First-principles data

Within PET-OMat-S (machine-learned potential), PtPd₃Ge₂ (P-6m2) is found to have a V/N of 15.5 Å³ per atom.
Within PBEsol, lanthanum gallium oxide (Imma) is found to have a ρ of 7.289 g/cm³, an average nearest-neighbour interatomic distance of 2.054 Å, a cell length a of 5.466 Å, a b-axis lattice constant of 7.735 Å, a c lattice constant of 5.531 Å and a Ga-site bond length averaged over the 6 nearest neighbours of 1.975 Å. In experiments on LaGaO3 (perovskite, Pnma), the density is 7.208 g/cm³ (from unit-cell volume).
ScAuAg (P4/mmm) was studied in HSE06, where its theoretical energy gap equals 0.00 eV.
Within HSE06, Rh₄LiGaGe₂ (P4/mmm) is found to have a N(E) within ~0.2 eV of EF of 0.265 states/eV per atom.
Within AM05, Na3GaI4 (I4/mmm) (-3% uniaxial strain along [110]) is found to have a strain energy Es of 1.574 meV per atom and an applied uniaxial stress (σ > 0 for tension) of -0.568 GPa.
Ta₅WSi₈ (Amm2) was studied in r2SCAN, where its N(E) within ~0.4 eV of EF equals 0.374 states/eV per atom.
Within r²SCAN+D3(BJ), RuBi₄Br₂ (I4/m) (+3% biaxial strain in the (110) plane, other dimensions held) (remark: doubtful) is found to have a harmonic mean of the directional hole effective masses of 3.054 mₑ.
Within PET-MAD-S 1.6 (machine-learned potential), MoW₆ (C2/m) is found to have a V/N of 15.9 Å³ per atom.
MnFe3 (P63/mmc) was studied in OFR2, where its N(E) within ~0.2 eV of EF equals 1.115 states/eV per atom and its largest atomic spin magnetic moment equals 0.000 μ_B.
Within PET-MAD-S 1.6 (machine-learned potential), NaCl-type gallium monophosphide is found to have a polycrystalline longitudinal sound velocity of 5.837 km s⁻¹, a transverse sound velocity vt of the polycrystalline aggregate of 3.305 km s⁻¹ and a Debye temperature derived from elastic moduli of 428.2 K. Measurements on GaP (F-43m) find a longitudinal speed of sound of 6.3 km/s, a transverse speed of sound of 3.75 km/s and a Debye temperature of 446 K (300 K).
Ti3PtS8 (R-3m) was studied in r2SCAN, where its theoretical energy gap equals 0.33 eV.
Ni₇Sn (P-6m2) (-1.2% biaxial strain in the (0001) plane) was studied in r2SCAN, where its V/N equals 11.5 Å³ per atom.
Within PET-OMat-S (machine-learned potential), ordered BaTe₀.₇₅S₀.₂₅ (Pm-3m) is found to have an E_f of -1.81 eV/atom.
Nb₂MoNi (P4/mmm) was studied in PBEsol, where its N(E) within ~0.2 eV of EF equals 0.961 states/eV per atom.
Within r2SCAN, InGa₃Al₄N₂P₆ (Cm) is found to have a V/N of 18.8 Å³ per atom.
Within HSE06, ordered ZnS₀.₂₅Se₀.₇₅ (Pmc2₁) is found to have a V/N of 22.3 Å³ per atom.